First-principles data

- Ga₂S₂Te (space group I4₁md, tetragonal), under uniaxial strain of +1.5% in the [100] direction: HSE03 calculated smallest direct gap 2.913 eV
- Mg₂NBr (space group R3m, rhombohedral): GW (G0W0 from r²SCAN) calculated smallest direct gap 3.413 eV
- ZrPdSi (space group P-6m2, hexagonal): PET-OMAD-S (machine-learned potential) formation energy from the elements -0.94 eV/atom
- Ga₂C (space group P6₃/mmc, hexagonal): mBEEF electronic density of states near the Fermi level (within about 0.2 eV) 0.070 states/eV per atom